PET-OMat-S (machine-learned potential) gives the Al<sub>Ni</sub> defect in FePtNi<sub>2</sub> (space group P4/mmm, No. 123) (1 in 16) a substitution energy of -1.23 eV.